Computed values

hybrid DFT (HSE06) predicts that a FeSeS(0 1 0) slab in No. 14 (slab thickness = 11.0 Å) has an average nearest-neighbor distance of 2.257 Å, a slab thickness between the outermost nuclei of 9.927 Å and a shortest nearest-neighbor distance of 2.209 Å.

r²SCAN+D3(BJ) predicts that a two-dimensional structure of Hf₃Ti₂S₅Se₅ in No. 8 (1L) has an average nearest-neighbor distance of 2.513 Å, a vertical distance between the top and bottom atoms of 3.271 Å, a lattice constant a of 3.621 Å and a cell length b of 31.23 Å.

DFT (PBEsol) predicts that an intermetallic Y₃Fe₄Ga₄(0 0 1) slab in No. 217 (slab thickness = 3.6 Å) has an average nearest-neighbor distance of 2.565 Å, a slab thickness between the outermost nuclei of 2.824 Å and a shortest nearest-neighbor distance of 2.245 Å.

DFT (r2SCAN) predicts that an intermetallic Pd₃CuIn₂(1 0 1) slab in No. 123 (slab thickness = 9.2 Å) has an average nearest-neighbor distance of 2.664 Å, a slab thickness between the outermost nuclei of 8.131 Å and a shortest nearest-neighbor distance of 2.562 Å.

DFT (PBEsol) gives a B2 SmTl(1 1 0) slab (slab thickness = 5.5 Å) an average nearest-neighbor distance of 3.317 Å, a slab thickness between the outermost nuclei of 2.985 Å and a shortest nearest-neighbor distance of 3.317 Å.

hybrid DFT (HSE06) predicts that the (11-20) surface of CdSnS₂ (cadmium tin sulfide) in No. 186 (slab thickness = 10.2 Å) has an average nearest-neighbor distance of 2.521 Å, a slab thickness between the outermost nuclei of 8.579 Å and a shortest nearest-neighbor distance of 2.470 Å.

DFT (r2SCAN) predicts that an intermetallic La₅CoAu₂(0 1 0) slab in No. 55 (slab thickness = 12.4 Å) has an average nearest-neighbor distance of 2.881 Å, a slab thickness between the outermost nuclei of 11.44 Å and a shortest nearest-neighbor distance of 2.686 Å.

DFT (r2SCAN) predicts that an intermetallic TaPd₃(0 0 1) slab in No. 59 (slab thickness = 9.7 Å) has an average nearest-neighbor distance of 2.685 Å, a slab thickness between the outermost nuclei of 7.995 Å and a shortest nearest-neighbor distance of 2.663 Å.

DFT (r2SCAN) gives the (001) surface of CuTeSe in P213 (6.3 Å film) an average nearest-neighbor distance of 2.530 Å, a slab thickness between the outermost nuclei of 4.709 Å and a shortest nearest-neighbor distance of 2.478 Å.

DFT (r2SCAN) predicts that the (010) surface of CrSi2 in Fddd (9.5 Å film) has an average nearest-neighbor distance of 2.419 Å, a slab thickness between the outermost nuclei of 8.954 Å and a shortest nearest-neighbor distance of 2.360 Å.

DFT (r2SCAN) predicts that an intermetallic Hf₅MnFe₄(1 1 0) slab in No. 123 (slab thickness = 8.8 Å) has an average nearest-neighbor distance of 2.677 Å, a slab thickness between the outermost nuclei of 6.907 Å and a shortest nearest-neighbor distance of 2.650 Å.

hybrid DFT (HSE06) predicts that a Cs₂ZrCl₄Br₂(0 0 1) slab in No. 12 (slab thickness = 12.2 Å) has an average nearest-neighbor distance of 2.776 Å, a slab thickness between the outermost nuclei of 9.541 Å and a shortest nearest-neighbor distance of 2.456 Å.